Simulation summary

(001) Pd₄Sb surface [C2/m] / the study of adsorption in HSE06+D4 (starting from r²SCAN's structures) / adsorption energy of H by HSE06+D4 -0.68 eV / adsorption energy of S by HSE06+D4 -0.67 eV / adsorption energy of H less that of S by HSE06+D4 -0.02 eV
(001) BaAcSiO₃N surface [Pnma] / the study of adsorption in HSE06+D4 (starting from r²SCAN's structures) (remark: at this coverage) / adsorption energy of H by HSE06+D4 0.41 eV
MgIn2Se4 [I-4], (110) surface / the study of adsorption in HSE06+D4 (starting from r²SCAN+rVV10's structures) / adsorption energy of H by HSE06+D4 0.46 eV
(011) K₂VSbS₅ surface [P2₁/m], slab: large / the study of adsorption in HSE06+D4 (starting from r²SCAN+rVV10's structures) / adsorption energy of H by HSE06+D4 -0.16 eV
(001) RhPd₂Au₃Be₄ surface [Amm2] / the study of adsorption in HSE06+D4 (starting from r²SCAN's structures) / adsorption energy of H by HSE06+D4 -0.42 eV
(102) CdIn₂SiP₄ surface [I4̄2m], slab: large / the study of adsorption in HSE06+D4 (starting from r²SCAN+rVV10's structures) / adsorption energy of H by HSE06+D4 -0.15 eV
TiO2 [C2/m], (110) surface / the study of adsorption in HSE06+D4 (starting from r²SCAN's structures) / adsorption energy of H by HSE06+D4 -0.02 eV
(001) Ni₃Sn₂Sb surface [Immm] / the study of adsorption in HSE06+D4 (starting from r²SCAN's structures) (remark: on one of two sides that nearly tie) / adsorption energy of H by HSE06+D4 -0.30 eV / adsorption energy of H less that of S by HSE06+D4 1.04 eV
Ti5Mo2Zn2C6 [P-3m1], (0001) surface, slab: large / the study of adsorption in HSE06+D4 (starting from r²SCAN's structures) / adsorption energy of H by HSE06+D4 -0.33 eV
(0001) AlTa₄S₈ surface [P6₃/mmc] / the study of adsorption in HSE06+D4 (starting from r²SCAN's structures) / adsorption energy of H by HSE06+D4 -1.03 eV
(001) Nb₆ZnC₃Sb₂ surface [Cmcm] / the study of adsorption in HSE06+D4 (starting from r²SCAN's structures) / adsorption energy of H by HSE06+D4 -1.19 eV
(001) Nb₄N₅ surface [I4/m] / the study of adsorption in HSE06+D4 (starting from r²SCAN's structures) / adsorption energy of H by HSE06+D4 -0.16 eV
(0001) ScHf₄Mo₄Sn₃B₁₂ surface [P3̄m1] / the study of adsorption in HSE06+D4 (starting from r²SCAN's structures) / adsorption energy of H by HSE06+D4 0.48 eV / adsorption energy of H less that of CO by HSE06+D4 1.41 eV
(100) Ga₄AsP₃ surface [P4̄3m] / the study of adsorption in HSE06+D4 (starting from r²SCAN's structures) / adsorption energy of H by HSE06+D4 -0.01 eV
(010) VMnSn₂Sb₂ surface [F222] / the study of adsorption in HSE06+D4 (starting from r²SCAN+rVV10's structures) / adsorption energy of H by HSE06+D4 -0.08 eV
(001) TmTa₂Pt₁₅Sn₂ surface [P4/mmm] / the study of adsorption in HSE06+D4 (starting from r²SCAN's structures) / adsorption energy of H by HSE06+D4 -0.78 eV / adsorption energy of S by HSE06+D4 -2.60 eV / adsorption energy of H less that of S by HSE06+D4 1.82 eV